Simulation summary

Task: estimate the r2SCAN shifted to the HSE06 gap result for MgInCrS4 (Imma).
Answer: refractive index along the a axis at 589 nm 2.72, RI at 589 nm (along b) 2.63 and refractive index along the c axis at 589 nm 2.66

Q: What does r2SCAN+U shifted to the HSE06 gap give for Na2FeInO4 (P2/m)?
A: The n(589 nm, E ⊥ ab) is 1.88, the refractive index along the a axis at 589 nm is 2.03 and the RI at 589 nm (along b) is 2.05.

Task: estimate the r2SCAN shifted to the HSE06 gap result for RaYb2F8 (C2/m).
Answer: principal index of refraction at λ = 589 nm with vibration direction 40° from c 1.50, refractive index at 589 nm for light polarized at 31° to a 1.51 and RI at 589 nm (along b) 1.51

Q: What does r2SCAN+rVV10 shifted to the HSE06 gap give for BSCl (Pnma)?
A: The refractive index along the a axis at 589 nm is 2.11, the RI at 589 nm (along b) is 2.17 and the refractive index along the c axis at 589 nm is 2.22.

Q: What does r2SCAN+rVV10 shifted to the HSE06 gap give for SbSI (Pnma)?
A: The refractive index along the a axis at 589 nm is 3.47, the RI at 589 nm (along b) is 3.77 and the refractive index along the c axis at 589 nm is 3.13.
Measurements on SbSI (phase not stated) find a refractive index of 3.2 (single crystal, middle principal value, typical value) and a refractive index of 2.7 (single crystal, least principal value, typical value).

Task: estimate the r2SCAN+U shifted to the HSE06 gap result for Mn3Cr3V2O16 (P1).
Answer: refractive index along the c axis at 589 nm 2.72, n(589 nm, E nearly ⊥ ac) 3.01 and refractive index at 589 nm for light polarized at 5° to a 4.05

Task: estimate the r2SCAN shifted to the HSE06 gap result for MnS2 (P21/c).
Answer: RI at 589 nm (along b) 4.55, principal index of refraction at λ = 589 nm with vibration direction 51° from c 4.85 and refractive index at 589 nm for light polarized at 30° to a 5.69
Experiment gives MnS2 (hauerite, Pa-3) a refractive index of 2.58 (at 910 nm).

Q: What does r2SCAN+U+rVV10 shifted to the HSE06 gap give for Mn3CrO8 (R-3m)?
A: The refractive index for 589 nm light polarised normal to the c axis is 3.00 and the refractive index along the c axis at 589 nm is 2.33.

Q: What does r2SCAN shifted to the HSE06 gap give for PbCdF4 (P4/mmm)?
A: The refractive index for 589 nm light polarised normal to the c axis is 1.76 and the refractive index along the c axis at 589 nm is 1.77.

Q: What does r2SCAN+rVV10 shifted to the HSE06 gap give for Fr2CaBr2Cl2 (I4/mmm)?
A: The refractive index for 589 nm light polarised normal to the c axis is 1.71 and the refractive index along the c axis at 589 nm is 1.73.

Q: What does r2SCAN shifted to the HSE06 gap give for K3Li2RuF9 (P-3m1)?
A: The refractive index for 589 nm light polarised normal to the c axis is 1.55 and the refractive index along the c axis at 589 nm is 1.54.

Q: What does r2SCAN shifted to the HSE06 gap give for LaMn2SiN (Cmcm)?
A: The refractive index along the a axis at 589 nm is 3.18, the RI at 589 nm (along b) is 3.98 and the refractive index along the c axis at 589 nm is 2.58.

Task: estimate the r2SCAN+rVV10 shifted to the HSE06 gap result for ErCl3 (C2/m).
Answer: n(589 nm, E ⊥ ab) 1.74, refractive index along the a axis at 589 nm 1.77 and RI at 589 nm (along b) 1.77

Task: estimate the r2SCAN shifted to the HSE06 gap result for Hg(AsF6)Cl (C2).
Answer: index of refraction for 589 nm light polarized perpendicular to the bc-plane 1.54, RI at 589 nm (along b) 1.59 and refractive index along the c axis at 589 nm 1.89

Task: estimate the r2SCAN+U shifted to the HSE06 gap result for Sr3Cr2O8 (P1).
Answer: n(589 nm, E nearly ⊥ ac) 2.14, refractive index at 589 nm for light polarized at 6° to a 2.24 and refractive index approximately perpendicular to (001) at a wavelength of 589 nm 2.28

Task: estimate the r2SCAN shifted to the HSE06 gap with spin–orbit coupling result for Sr8Bi4H2O (I4/mmm).
Answer: refractive index for 589 nm light polarised normal to the c axis 3.58 and refractive index along the c axis at 589 nm 3.70